- Fe₅NiGa₂ in I4/mmm, No. 139: PET-OMat-S (machine-learned potential) G_Hill 59.09 GPa, VRH Young's modulus 154.8 GPa, highest Γ-point phonon frequency of the simulation cell 293.2 cm⁻¹, Voigt-Reuss-Hill Poisson ratio ν_VRH 0.310, longitudinal wave velocity of the polycrystalline aggregate 5.116 km/s, transverse sound velocity vt of the polycrystalline aggregate 2.683 km/s